formula & symmetry & case & theory & CBM effective mass [m_e] \\
\hline
As2SeTe2 & R-3m & - & r2SCAN meta-GGA & 0.10 \\
C2H6Se6 & P2_1/c & uniaxial strain ε = -1.5% along [010] & vdW-DF3-opt2 & 1.72 \\